We ran PBEsol+DMFT on Ga2CoTi6 (P-62m) and found that its largest lasting moment of a d shell in the paramagnet is 0.249 μB and its largest instantaneous moment of a d shell is 1.665 μB.